formula  system  method  remark  stable charge state throughout the Si band gap [e]
regular Si-Si bond with added NH near the interface of SiO2 on Si(001) (model 3)  located in Si, interface 1 at a distance of 1.6 Å  DFT (r2SCAN)  one site in one model; shallow levels aren't counted; a lower structure may be missing  0.00